{"compound": "ordered Si2.5Ge0.5C2", "space_group": "Imm2", "system": "-2% axial strain in the [010] direction", "method": "DFT (r2SCAN)", "density of states within about 0.2 eV of the Fermi level [states/eV per atom]": 0.069, "energy relative to the unstrained cell [meV/atom]": 5.123, "uniaxial stress, positive in tension [GPa]": -7.038}
{"compound": "Ta6RhPt", "space_group": "P4/mmm", "method": "PBEsol+SOC", "density of states within about 0.2 eV of the Fermi level [states/eV per atom]": 0.833}
{"compound": "CoNiB", "space_group": "Fmmm", "method": "DFT-PBEsol", "density of states within about 0.2 eV of the Fermi level [states/eV per atom]": 0.799, "spin polarisation near the Fermi level [%]": -16.05, "largest spin moment on one atom [μB]": 0.573}
{"compound": "Zr3Mo2N5", "space_group": "R-3m", "system": "biaxially strained by -1% in the (0001) plane", "method": "optB88-vdW", "density of states within about 0.2 eV of the Fermi level [states/eV per atom]": 0.467}
{"compound": "ordered MgSnS0.5Te1.5", "space_group": "Pmmm", "system": "biaxially strained by +1.5% in the (001) plane", "method": "DFT-PBEsol", "density of states within about 0.2 eV of the Fermi level [states/eV per atom]": 0.095, "energy relative to the unstrained cell [meV/atom]": 3.481, "mean in-plane stress, positive in tension [GPa]": 1.389}
{"compound": "Pb2BiVO6", "space_group": "P4/mmm", "method": "DFT-PBE", "remark": "not the ground state", "density of states within about 0.2 eV of the Fermi level [states/eV per atom]": 0.100, "spin polarisation near the Fermi level [%]": 46.69, "largest spin moment on one atom [μB]": 1.139}
{"compound": "MnPtAgSn", "space_group": "F-43m", "system": "on the lattice of MnPtAgGe", "method": "r2SCAN+rVV10", "density of states within about 0.2 eV of the Fermi level [states/eV per atom]": 0.282, "mean Fermi velocity [10⁵ m/s]": 7.802, "spin polarisation near the Fermi level [%]": -3.50, "largest spin moment on one atom [μB]": 3.953}
{"compound": "PbTiCSn", "space_group": "Pmm2", "system": "at a pressure of 2 GPa", "method": "PBE+D3(BJ)", "density of states within about 0.2 eV of the Fermi level [states/eV per atom]": 0.573}
{"compound": "CaLaPd4Ge4", "space_group": "C2/m", "system": "+1.5% axial strain in the [010] direction", "method": "DFT-PBE", "density of states within about 0.2 eV of the Fermi level [states/eV per atom]": 0.520}
{"compound": "LaO", "space_group": "Fm-3m", "system": "constrained to the CeO lattice", "method": "DFT (r2SCAN)", "density of states within about 0.2 eV of the Fermi level [states/eV per atom]": 0.433, "mean Fermi velocity [10⁵ m/s]": 7.911, "shear modulus (Hill average) [GPa]": 81.54, "Young's modulus (Hill average) [GPa]": 216.5, "elastic constant C11 [GPa]": 420.6, "elastic constant C12 [GPa]": 103.3}
{"compound": "half-Heusler MgAuSn", "space_group": "F-43m", "method": "PW91", "density of states within about 0.2 eV of the Fermi level [states/eV per atom]": 0.353, "mean Fermi velocity [10⁵ m/s]": 9.651}
{"compound": "Hf2TaS5Se", "space_group": "Cm", "system": "+3% biaxial strain in the (001) plane, other dimensions held", "method": "PBE+D3(BJ)", "density of states within about 0.2 eV of the Fermi level [states/eV per atom]": 0.327, "energy relative to the unstrained cell [meV/atom]": 12.09, "mean in-plane stress, positive in tension [GPa]": 2.928}